Relaxed structures from a DFT study of C on O's site next to Ti on Hf's site in HfZrO4 (Pc)

They can include metastable forms and reference structures, such as a clean host or a free molecule. Learned potentials proposed many of the starting structures, and made any amorphous part.

A periodic cell (CHf23O95TiZr24, charge +2), relaxed in HSE06:
144
Lattice="-5.2703 -10.0914 5.0721 -5.2277 5.0457 -10.1443 5.2845 -5.0457 -10.1443" pbc="T T T"
Zr -0.092 -1.158 -17.726
O -1.371 -4.847 -16.479
O -1.377 0.188 -16.458
O -0.673 -2.156 -15.937
Hf -2.419 -6.213 -15.212
Hf 0.222 -3.833 -15.247
Hf -2.431 -1.176 -15.211
O -1.166 -4.825 -13.983
O -3.795 -0.172 -13.952
O -3.791 -5.22 -13.942
O -1.165 0.166 -13.941
O -1.839 -7.191 -13.362
O -4.517 -2.852 -13.43
O 0.732 -2.89 -13.407
O -1.899 -2.172 -13.409
O -4.454 -7.91 -13.35
Zr -0.07 -6.128 -12.805
Zr -2.681 -8.922 -12.723
Zr -5.361 -6.219 -12.673
Zr 2.519 -3.866 -12.665
Zr -2.771 -3.846 -12.686
Zr -0.133 -1.219 -12.658
Zr -2.766 1.184 -12.661
O -3.981 -10.115 -11.381
O -1.335 -9.9 -11.408
O 1.218 -5.252 -11.412
O -4.007 -5.208 -11.4
O -1.352 -4.934 -11.432
O 3.866 -4.871 -11.387
O -4.018 -0.192 -11.401
O -1.387 0.174 -11.403
O -3.307 -2.881 -10.852
O 1.938 -2.869 -10.863
O -5.952 -2.19 -10.884
O -0.705 -2.213 -10.873
O -3.344 2.196 -10.876
O -5.833 -7.238 -10.84
O -2.822 -7.751 -10.692
Hf -2.399 -11.265 -10.133
Hf 0.236 -9.032 -10.076
Hf -5.107 -8.941 -10.054
Hf 2.824 -6.234 -10.134
Ti -2.493 -5.839 -10.15
Hf -5.078 -3.859 -10.126
Hf 0.213 -3.866 -10.138
Hf -2.438 -1.172 -10.135
Hf -5.067 1.171 -10.136
C -1.562 -7.551 -10.032
O -3.808 -10.299 -8.86
O 1.442 -5.225 -8.88
O -6.432 -4.875 -8.864
O 4.085 -4.867 -8.86
O -1.211 -4.845 -8.9
O -3.811 -0.167 -8.879
O -6.444 0.179 -8.877
O -1.178 0.185 -8.882
O -1.18 -9.979 -8.822
O -3.815 -5.2 -8.85
O -1.901 -7.321 -8.638
O -1.907 -12.302 -8.339
O -4.517 -7.938 -8.311
O 0.711 -7.906 -8.333
O -7.141 -7.248 -8.348
O 3.352 -7.217 -8.334
O 0.731 -2.866 -8.342
O -4.543 -2.848 -8.333
O -7.16 -2.185 -8.33
O -1.909 -2.16 -8.328
O -4.541 2.196 -8.339
Zr -0.134 -11.321 -7.558
Zr -2.791 -8.984 -7.565
Zr 2.491 -8.897 -7.589
Zr -5.385 -6.236 -7.593
Zr -0.113 -6.198 -7.618
Zr -8.019 -3.872 -7.598
Zr 2.498 -3.861 -7.595
Zr -2.78 -3.826 -7.58
Zr -5.398 -1.168 -7.596
Zr -0.132 -1.172 -7.608
Zr -2.764 1.191 -7.615
O -1.401 -4.881 -6.356
O -4.026 -10.289 -6.324
O 1.226 -10.272 -6.317
O -1.412 -9.942 -6.302
O -9.291 -5.232 -6.32
O -4.028 -5.224 -6.32
O 1.219 -5.233 -6.341
O -6.65 -4.864 -6.325
O -4.014 -0.159 -6.337
O -1.386 0.199 -6.334
O -0.76 -7.275 -5.913
O -0.703 -12.302 -5.762
O -3.345 -7.891 -5.84
O 1.909 -7.894 -5.794
O -5.973 -7.241 -5.795
O -8.584 -2.859 -5.77
O 1.949 -2.866 -5.787
O -3.344 -2.846 -5.785
O -5.959 -2.164 -5.771
O -0.708 -2.194 -5.805
O -3.351 2.246 -5.826
Hf -5.076 -8.916 -5.069
Hf 0.168 -8.911 -5.076
Hf -7.7 -6.232 -5.074
Hf -2.452 -6.214 -5.072
Hf -5.077 -3.861 -5.069
Hf 0.187 -3.861 -5.065
Hf -2.42 -1.171 -5.084
Hf 0.2 -13.974 -5.041
Hf -2.441 -11.285 -5.034
O -3.817 -10.27 -3.801
O -1.188 -9.911 -3.795
O -9.065 -5.234 -3.791
O -3.827 -5.203 -3.802
O -6.458 -4.852 -3.802
O -1.199 -4.867 -3.822
O -3.829 -0.177 -3.827
O -1.192 0.167 -3.802
O -4.531 -7.911 -3.279
O -7.165 -7.217 -3.269
O -1.909 -7.234 -3.299
O 0.7 -2.867 -3.267
O -1.938 -2.177 -3.271
O -1.896 -12.275 -3.237
O -4.577 -2.852 -3.243
Zr -2.77 -8.914 -2.525
Zr -5.393 -6.241 -2.532
Zr -0.162 -6.214 -2.538
Zr -2.799 -3.854 -2.525
Zr -0.161 -1.188 -2.523
O -4.03 -10.287 -1.258
O -1.399 -9.926 -1.251
O -3.999 -5.276 -1.258
O -1.421 -4.851 -1.262
O -3.339 -7.922 -0.716
O -5.965 -7.233 -0.716
O -3.519 -2.801 -0.74
O -0.782 -2.221 -0.738
Hf -2.442 -11.271 0.014
Hf -5.073 -8.928 0.005
Hf -2.444 -6.238 0.002
O -3.823 -10.287 1.269
O -3.838 -5.242 1.288
O -4.562 -7.935 1.82

A periodic cell (CHf23O95TiZr24, charge -2), relaxed in HSE06:
144
Lattice="-5.2703 -10.0914 5.0721 -5.2277 5.0457 -10.1443 5.2845 -5.0457 -10.1443" pbc="T T T"
Zr -0.112 -1.18 -17.741
O -1.366 -4.85 -16.463
O -1.381 0.154 -16.476
O -0.673 -2.197 -15.937
Hf -2.409 -6.225 -15.206
Hf 0.202 -3.879 -15.205
Hf -2.418 -1.189 -15.205
O -3.797 -5.233 -13.941
O -1.155 -4.88 -13.939
O -3.777 -0.188 -13.935
O -1.153 0.165 -13.95
O -4.524 -2.863 -13.459
O -4.525 -7.922 -13.4
O -1.89 -7.224 -13.394
O 0.739 -2.874 -13.404
O -1.879 -2.198 -13.421
Zr -2.762 -8.904 -12.675
Zr -5.384 -6.2 -12.665
Zr -0.127 -6.234 -12.668
Zr 2.504 -3.865 -12.674
Zr -0.126 -1.19 -12.673
Zr -2.752 1.185 -12.673
Zr -2.794 -3.847 -12.627
O -4.016 -10.271 -11.398
O -1.389 -9.905 -11.401
O -4.054 -5.213 -11.356
O 1.248 -5.231 -11.395
O -1.386 -4.86 -11.396
O 3.875 -4.868 -11.403
O -4.03 -0.172 -11.388
O -1.393 0.171 -11.404
O -3.318 -7.895 -10.872
O -5.982 -7.296 -10.931
O -0.693 -7.229 -10.859
O 1.94 -2.856 -10.878
O -3.281 -2.796 -10.941
O -0.663 -2.179 -10.852
O -3.325 2.191 -10.858
O -5.94 -2.28 -10.811
Hf -2.433 -11.262 -10.144
Hf -5.063 -8.902 -10.136
Hf 0.202 -8.914 -10.147
Hf -2.453 -6.198 -10.143
Hf 2.834 -6.214 -10.131
Hf 0.207 -3.866 -10.134
Hf -2.443 -1.188 -10.14
Hf -5.056 1.177 -10.133
Ti -5.113 -3.94 -9.971
O -3.801 -10.279 -8.873
O -1.176 -9.911 -8.89
O -3.768 -5.182 -8.867
O 1.466 -5.213 -8.864
O -1.163 -4.859 -8.871
O 4.093 -4.879 -8.878
C -6.414 -4.764 -8.939
O -3.796 -0.163 -8.869
O -6.42 0.19 -8.866
O -1.169 0.195 -8.865
O -4.517 -7.898 -8.375
O -7.156 -7.266 -8.35
O -4.496 -2.825 -8.365
O -1.906 -12.271 -8.345
O 0.723 -7.912 -8.341
O -1.907 -7.211 -8.34
O 3.351 -7.231 -8.339
O 0.721 -2.865 -8.335
O -1.895 -2.17 -8.337
O -4.536 2.182 -8.331
O -7.201 -2.093 -8.242
Zr -0.131 -11.279 -7.623
Zr -2.779 -8.891 -7.614
Zr 2.499 -8.923 -7.612
Zr -5.413 -6.165 -7.643
Zr -0.134 -6.226 -7.604
Zr -7.998 -3.902 -7.639
Zr -2.765 -3.85 -7.601
Zr 2.498 -3.833 -7.573
Zr -5.39 -1.194 -7.599
Zr -0.136 -1.179 -7.602
Zr -2.767 1.186 -7.597
O -1.392 -9.911 -6.365
O -4.027 -10.264 -6.342
O 1.238 -10.287 -6.341
O -9.275 -5.236 -6.331
O -4.013 -5.215 -6.324
O 1.223 -5.248 -6.319
O -6.651 -4.859 -6.287
O -1.391 -4.858 -6.319
O -4.026 -0.18 -6.322
O -1.41 0.179 -6.325
O -0.702 -12.288 -5.826
O -3.331 -7.901 -5.793
O 1.926 -7.908 -5.814
O -5.982 -7.245 -5.777
O -0.713 -7.246 -5.81
O 1.902 -2.872 -5.793
O -3.341 -2.847 -5.794
O -5.944 -2.182 -5.768
O -0.714 -2.194 -5.786
O -3.34 2.19 -5.786
O -8.581 -2.861 -5.742
Hf 0.205 -13.95 -5.064
Hf -2.433 -11.261 -5.089
Hf -5.081 -8.906 -5.075
Hf 0.191 -8.925 -5.093
Hf -7.691 -6.226 -5.064
Hf -2.432 -6.22 -5.063
Hf -5.069 -3.879 -5.061
Hf 0.194 -3.878 -5.052
Hf -2.447 -1.179 -5.064
O -1.189 -9.914 -3.862
O -3.819 -10.282 -3.815
O -9.072 -5.231 -3.797
O -3.809 -5.225 -3.8
O -6.439 -4.868 -3.785
O -1.178 -4.894 -3.775
O -3.823 -0.188 -3.795
O -1.217 0.186 -3.8
O -1.918 -12.286 -3.318
O -4.564 -7.907 -3.28
O -1.922 -7.233 -3.257
O -1.925 -2.189 -3.264
O -7.19 -7.214 -3.243
O -4.544 -2.877 -3.248
O 0.69 -2.888 -3.241
Zr -2.784 -8.924 -2.543
Zr -0.147 -6.291 -2.464
Zr -5.405 -6.232 -2.522
Zr -2.768 -3.882 -2.514
Zr -0.154 -1.182 -2.535
O -1.477 -9.994 -1.391
O -4.072 -10.256 -1.268
O -4.046 -5.226 -1.261
O -1.422 -4.909 -1.231
O -3.372 -7.899 -0.741
O -5.988 -7.238 -0.725
O -3.342 -2.855 -0.718
O -0.729 -2.201 -0.723
Hf -2.419 -11.21 0.011
Hf -5.095 -8.925 0.003
Hf -2.431 -6.281 0.035
O -3.906 -10.319 1.261
O -3.835 -5.22 1.255
O -4.555 -7.912 1.779

A periodic cell (CHf23O95TiZr24, charge +2), relaxed in DD-r2SCAN (20.5% exact exchange):
144
Lattice="-5.2573 -10.0683 5.0593 -5.2122 5.0342 -10.1186 5.2723 -5.0342 -10.1186" pbc="T T T"
Zr -0.087 -1.154 -17.681
O -1.356 -4.831 -16.436
O -1.36 0.194 -16.417
O -0.665 -2.147 -15.883
Hf -2.41 -6.196 -15.173
Hf 0.224 -3.828 -15.208
Hf -2.419 -1.168 -15.174
O -3.785 -5.214 -13.911
O -1.168 -4.807 -13.947
O -3.788 -0.177 -13.92
O -1.162 0.177 -13.911
O -4.51 -2.854 -13.387
O 0.726 -2.892 -13.364
O -1.899 -2.153 -13.365
O -4.451 -7.902 -13.306
O -1.842 -7.165 -13.318
Zr -0.068 -6.117 -12.769
Zr -2.674 -8.901 -12.69
Zr -2.758 -3.836 -12.655
Zr -5.344 -6.202 -12.642
Zr 2.515 -3.858 -12.634
Zr -0.127 -1.211 -12.629
Zr -2.753 1.181 -12.631
O -3.96 -10.101 -11.351
O -1.323 -9.874 -11.379
O -3.988 -5.196 -11.373
O 1.225 -5.241 -11.383
O -1.34 -4.918 -11.4
O 3.867 -4.855 -11.358
O -3.995 -0.194 -11.372
O -1.371 0.179 -11.375
O -5.813 -7.214 -10.799
O -3.292 -2.877 -10.811
O 1.939 -2.866 -10.822
O -5.929 -2.179 -10.843
O -0.697 -2.202 -10.834
O -3.329 2.188 -10.836
O -2.829 -7.742 -10.655
Hf -2.393 -11.238 -10.108
Hf 0.235 -9.015 -10.053
Hf 2.818 -6.215 -10.109
Ti -2.488 -5.822 -10.125
Hf -5.064 -3.851 -10.101
Hf 0.214 -3.857 -10.114
Hf -2.429 -1.166 -10.111
Hf -5.051 1.167 -10.111
Hf -5.083 -8.917 -10.034
C -1.559 -7.531 -10.009
O 1.431 -5.22 -8.861
O -1.215 -4.825 -8.88
O -3.807 -0.174 -8.86
O -6.433 0.188 -8.857
O -1.181 0.193 -8.863
O -3.799 -10.278 -8.84
O -1.18 -9.95 -8.803
O -3.811 -5.195 -8.83
O -6.421 -4.854 -8.845
O 4.068 -4.847 -8.842
O -1.893 -7.295 -8.611
O -1.908 -12.262 -8.308
O -4.506 -7.926 -8.281
O 0.704 -7.898 -8.304
O -7.127 -7.218 -8.316
O 3.338 -7.188 -8.303
O -4.537 -2.852 -8.301
O 0.721 -2.87 -8.31
O -7.147 -2.167 -8.298
O -1.91 -2.142 -8.297
O -4.535 2.18 -8.308
Zr 2.488 -8.877 -7.57
Zr -5.368 -6.219 -7.575
Zr -0.111 -6.183 -7.599
Zr -7.995 -3.864 -7.579
Zr 2.494 -3.853 -7.577
Zr -2.77 -3.817 -7.56
Zr -5.381 -1.162 -7.577
Zr -0.129 -1.168 -7.589
Zr -2.754 1.187 -7.597
Zr -0.13 -11.294 -7.539
Zr -2.775 -8.961 -7.546
O -4.005 -10.269 -6.307
O 1.234 -10.251 -6.302
O -1.397 -9.916 -6.286
O -9.256 -5.223 -6.304
O -4.008 -5.214 -6.303
O 1.226 -5.224 -6.325
O -1.388 -4.866 -6.34
O -6.623 -4.848 -6.309
O -3.993 -0.162 -6.321
O -1.373 0.202 -6.319
O -0.755 -7.255 -5.887
O -3.331 -7.875 -5.814
O 1.909 -7.878 -5.767
O -5.951 -7.22 -5.768
O 1.949 -2.862 -5.759
O -3.33 -2.843 -5.756
O -0.701 -2.184 -5.779
O -3.337 2.235 -5.799
O -0.696 -12.268 -5.734
O -8.556 -2.856 -5.742
O -5.938 -2.153 -5.742
Hf -5.061 -8.898 -5.057
Hf 0.169 -8.892 -5.064
Hf -7.678 -6.215 -5.062
Hf -2.445 -6.197 -5.058
Hf -5.063 -3.854 -5.057
Hf 0.188 -3.854 -5.054
Hf -2.413 -1.164 -5.072
Hf 0.2 -13.944 -5.03
Hf -2.434 -11.256 -5.022
O -3.813 -10.253 -3.794
O -1.191 -9.88 -3.788
O -9.048 -5.228 -3.785
O -3.822 -5.197 -3.795
O -6.446 -4.835 -3.797
O -1.201 -4.846 -3.814
O -3.824 -0.181 -3.822
O -1.195 0.176 -3.796
O -4.526 -7.903 -3.261
O -7.153 -7.188 -3.251
O -1.91 -7.206 -3.28
O -1.94 -2.16 -3.253
O -1.9 -12.233 -3.218
O -4.572 -2.857 -3.225
O 0.692 -2.871 -3.25
Zr -2.76 -8.894 -2.519
Zr -5.377 -6.225 -2.528
Zr -0.159 -6.197 -2.532
Zr -2.788 -3.845 -2.52
Zr -0.158 -1.183 -2.519
O -4.01 -10.266 -1.255
O -3.981 -5.265 -1.255
O -1.409 -4.835 -1.258
O -1.388 -9.897 -1.248
O -3.326 -7.906 -0.702
O -5.945 -7.212 -0.701
O -3.508 -2.795 -0.727
O -0.776 -2.212 -0.725
Hf -2.435 -11.242 0.013
Hf -5.059 -8.908 0.005
Hf -2.437 -6.221 0.003
O -3.82 -10.27 1.263
O -3.835 -5.237 1.281
O -4.557 -7.928 1.825

A periodic cell (CHf23O95TiZr24, charge -2), relaxed in DD-r2SCAN (20.5% exact exchange):
144
Lattice="-5.2573 -10.0683 5.0593 -5.2122 5.0342 -10.1186 5.2723 -5.0342 -10.1186" pbc="T T T"
Zr -0.108 -1.174 -17.697
O -1.351 -4.832 -16.421
O -1.366 0.159 -16.432
O -0.666 -2.186 -15.882
Hf -2.4 -6.206 -15.17
Hf 0.204 -3.871 -15.167
Hf -2.41 -1.182 -15.166
O -3.793 -5.225 -13.912
O -1.159 -4.857 -13.906
O -3.775 -0.195 -13.901
O -1.157 0.174 -13.916
O -4.518 -7.913 -13.355
O -1.891 -7.194 -13.35
O -4.518 -2.866 -13.414
O 0.731 -2.877 -13.359
O -1.881 -2.179 -13.375
Zr -2.75 -8.883 -12.642
Zr -5.366 -6.184 -12.638
Zr -0.124 -6.215 -12.636
Zr 2.5 -3.855 -12.643
Zr -2.783 -3.84 -12.596
Zr -0.124 -1.183 -12.641
Zr -2.742 1.183 -12.641
O -3.995 -10.25 -11.369
O -1.374 -9.877 -11.37
O 1.255 -5.22 -11.366
O -1.371 -4.843 -11.366
O 3.875 -4.85 -11.373
O -4.009 -0.175 -11.358
O -1.38 0.175 -11.374
O -4.029 -5.211 -11.333
O -5.963 -7.273 -10.896
O -3.272 -2.8 -10.896
O -3.304 -7.881 -10.83
O -0.686 -7.206 -10.819
O 1.939 -2.851 -10.838
O -5.921 -2.266 -10.774
O -0.658 -2.168 -10.811
O -3.312 2.184 -10.817
Hf -2.426 -11.233 -10.118
Hf -5.049 -8.883 -10.112
Hf 0.202 -8.893 -10.121
Hf -2.445 -6.179 -10.117
Hf 2.827 -6.196 -10.105
Hf 0.208 -3.857 -10.108
Hf -2.437 -1.185 -10.114
Hf -5.041 1.174 -10.108
Ti -5.109 -3.935 -9.965
O -3.799 -10.261 -8.853
O -1.181 -9.878 -8.868
O 4.074 -4.856 -8.856
O -1.166 -4.839 -8.852
C -6.399 -4.748 -8.913
O -3.762 -5.175 -8.85
O 1.455 -5.206 -8.844
O -3.791 -0.167 -8.85
O -6.41 0.199 -8.848
O -1.173 0.204 -8.845
O -1.909 -12.229 -8.311
O -4.513 -7.889 -8.345
O 0.715 -7.903 -8.309
O -7.145 -7.237 -8.32
O -1.908 -7.182 -8.307
O 3.335 -7.201 -8.306
O 0.714 -2.867 -8.303
O -4.487 -2.822 -8.336
O -1.894 -2.151 -8.305
O -4.53 2.169 -8.299
O -7.19 -2.076 -8.213
Zr -0.129 -11.25 -7.604
Zr -2.77 -8.87 -7.595
Zr 2.494 -8.902 -7.593
Zr -0.131 -6.206 -7.585
Zr -5.395 -6.148 -7.621
Zr -7.975 -3.889 -7.616
Zr -2.759 -3.84 -7.587
Zr 2.495 -3.824 -7.553
Zr -5.373 -1.189 -7.583
Zr -0.132 -1.172 -7.583
Zr -2.757 1.183 -7.578
O 1.244 -10.264 -6.325
O -4.008 -10.242 -6.325
O -1.38 -9.882 -6.347
O -9.243 -5.225 -6.314
O -3.994 -5.204 -6.308
O 1.23 -5.236 -6.303
O -6.626 -4.843 -6.265
O -1.378 -4.84 -6.305
O -4.005 -0.182 -6.307
O -1.394 0.185 -6.309
O -0.696 -12.253 -5.796
O -3.32 -7.884 -5.767
O 1.924 -7.891 -5.787
O -0.708 -7.222 -5.783
O 1.901 -2.867 -5.763
O -3.328 -2.843 -5.765
O -0.707 -2.181 -5.758
O -3.326 2.182 -5.757
O -5.963 -7.223 -5.748
O -8.555 -2.855 -5.713
O -5.925 -2.171 -5.742
Hf 0.203 -13.92 -5.051
Hf -2.428 -11.23 -5.077
Hf -5.067 -8.887 -5.062
Hf 0.19 -8.904 -5.081
Hf -2.427 -6.199 -5.053
Hf -2.439 -1.172 -5.052
Hf -7.671 -6.207 -5.049
Hf -5.056 -3.869 -5.047
Hf 0.193 -3.868 -5.04
O -1.195 -9.88 -3.852
O -3.815 -10.262 -3.808
O -9.057 -5.224 -3.79
O -3.807 -5.219 -3.792
O -1.184 -4.871 -3.771
O -6.43 -4.848 -3.775
O -3.821 -0.193 -3.788
O -1.221 0.196 -3.793
O -1.921 -12.242 -3.298
O -4.557 -7.899 -3.26
O -7.177 -7.185 -3.223
O -1.924 -7.202 -3.24
O -4.54 -2.879 -3.228
O 0.679 -2.891 -3.221
O -1.928 -2.169 -3.245
Zr -2.772 -8.901 -2.536
Zr -0.144 -6.269 -2.463
Zr -5.388 -6.215 -2.515
Zr -2.76 -3.872 -2.508
Zr -0.152 -1.176 -2.528
O -1.448 -9.948 -1.375
O -4.044 -10.235 -1.264
O -4.026 -5.216 -1.255
O -1.408 -4.889 -1.23
O -3.36 -7.881 -0.728
O -5.969 -7.215 -0.707
O -3.33 -2.85 -0.702
O -0.724 -2.189 -0.707
Hf -2.411 -11.179 0.01
Hf -5.079 -8.906 0.003
Hf -2.426 -6.258 0.033
O -3.834 -5.212 1.25
O -3.902 -10.299 1.255
O -4.553 -7.903 1.786

A periodic cell (CHf23O95TiZr24, charge +2), relaxed in r2SCAN:
144
Lattice="-5.2808 -10.1022 5.078 -5.2348 5.0511 -10.1561 5.2962 -5.0511 -10.1561" pbc="T T T"
Zr -0.085 -1.157 -17.748
O -1.364 -4.847 -16.494
O -1.369 0.195 -16.474
O -0.667 -2.157 -15.939
Hf 0.227 -3.841 -15.266
Hf -2.418 -6.217 -15.232
Hf -2.429 -1.173 -15.232
O -3.797 -5.234 -13.961
O -1.17 -4.82 -13.998
O -3.799 -0.18 -13.971
O -1.162 0.18 -13.962
O -4.474 -7.931 -13.358
O -1.853 -7.187 -13.372
O -4.534 -2.866 -13.437
O 0.726 -2.904 -13.414
O -1.911 -2.157 -13.414
Zr -0.069 -6.138 -12.815
Zr -2.683 -8.93 -12.739
Zr -5.366 -6.225 -12.692
Zr 2.528 -3.873 -12.683
Zr -2.77 -3.848 -12.706
Zr -0.125 -1.216 -12.677
Zr -2.764 1.185 -12.68
O -3.979 -10.134 -11.39
O -1.331 -9.908 -11.419
O 1.228 -5.261 -11.42
O -4.009 -5.214 -11.411
O -1.348 -4.927 -11.44
O 3.881 -4.87 -11.396
O -4.017 -0.195 -11.411
O -1.381 0.181 -11.414
O 1.947 -2.872 -10.86
O -5.956 -2.189 -10.882
O -0.7 -2.211 -10.871
O -3.345 2.198 -10.874
O -5.838 -7.242 -10.838
O -3.307 -2.883 -10.849
O -2.837 -7.763 -10.701
Ti -2.498 -5.838 -10.164
Hf 0.217 -3.87 -10.153
Hf -2.439 -1.169 -10.151
Hf -5.073 1.17 -10.151
Hf -2.4 -11.276 -10.148
Hf 0.238 -9.044 -10.091
Hf -5.106 -8.948 -10.073
Hf 2.832 -6.237 -10.148
Hf -5.086 -3.862 -10.141
C -1.55 -7.562 -10.048
O -3.811 -10.317 -8.872
O -3.822 -5.212 -8.863
O 1.443 -5.24 -8.893
O -6.443 -4.869 -8.878
O 4.091 -4.861 -8.873
O -1.216 -4.835 -8.912
O -3.819 -0.177 -8.893
O -6.457 0.191 -8.89
O -1.181 0.196 -8.896
O -1.18 -9.985 -8.833
O -1.899 -7.316 -8.637
O -1.92 -12.304 -8.34
O -4.527 -7.952 -8.316
O 0.705 -7.927 -8.333
O -7.162 -7.241 -8.347
O 3.349 -7.21 -8.334
O -4.562 -2.863 -8.333
O 0.721 -2.882 -8.341
O -7.184 -2.172 -8.33
O -1.923 -2.145 -8.328
O -4.559 2.185 -8.34
Zr -0.128 -11.334 -7.568
Zr -2.785 -8.992 -7.578
Zr 2.5 -8.907 -7.601
Zr -5.391 -6.24 -7.604
Zr -0.11 -6.204 -7.631
Zr -8.028 -3.876 -7.61
Zr 2.506 -3.867 -7.607
Zr -2.781 -3.827 -7.59
Zr -5.404 -1.166 -7.608
Zr -0.128 -1.171 -7.62
Zr -2.765 1.191 -7.627
O -1.398 -4.882 -6.36
O -4.026 -10.303 -6.327
O 1.236 -10.285 -6.322
O -1.406 -9.948 -6.305
O -9.301 -5.241 -6.324
O -4.03 -5.231 -6.324
O 1.229 -5.242 -6.344
O -6.656 -4.864 -6.329
O -4.014 -0.164 -6.341
O -1.382 0.204 -6.339
O -0.755 -7.28 -5.903
O -0.7 -12.313 -5.752
O -3.345 -7.898 -5.835
O 1.919 -7.903 -5.785
O -5.978 -7.247 -5.788
O -8.595 -2.862 -5.763
O 1.958 -2.869 -5.778
O -3.345 -2.85 -5.775
O -5.965 -2.164 -5.764
O -0.705 -2.195 -5.799
O -3.352 2.246 -5.818
Hf 0.202 -13.992 -5.051
Hf -5.081 -8.927 -5.079
Hf 0.171 -8.922 -5.085
Hf -7.712 -6.236 -5.083
Hf -2.454 -6.218 -5.081
Hf -5.085 -3.866 -5.078
Hf 0.19 -3.867 -5.075
Hf -2.422 -1.169 -5.093
Hf -2.443 -11.294 -5.043
O -3.825 -10.289 -3.808
O -1.192 -9.91 -3.802
O -9.084 -5.249 -3.799
O -3.835 -5.217 -3.81
O -1.202 -4.86 -3.829
O -6.469 -4.85 -3.811
O -3.837 -0.185 -3.835
O -1.195 0.177 -3.81
O -4.55 -7.932 -3.275
O -7.189 -7.211 -3.264
O -1.924 -7.227 -3.293
O 0.691 -2.883 -3.263
O -1.952 -2.165 -3.265
O -1.912 -12.272 -3.23
O -4.596 -2.869 -3.235
Zr -2.771 -8.924 -2.53
Zr -5.399 -6.246 -2.54
Zr -0.159 -6.217 -2.545
Zr -2.8 -3.859 -2.532
Zr -0.157 -1.187 -2.53
O -4.032 -10.302 -1.256
O -4.001 -5.287 -1.257
O -1.418 -4.85 -1.26
O -1.397 -9.931 -1.249
O -3.341 -7.931 -0.702
O -5.973 -7.24 -0.703
O -3.521 -2.805 -0.725
O -0.779 -2.222 -0.724
Hf -2.444 -11.28 0.011
Hf -5.081 -8.939 0.002
Hf -2.448 -6.241 -0.001
O -3.832 -10.308 1.267
O -3.849 -5.257 1.286
O -4.582 -7.958 1.83
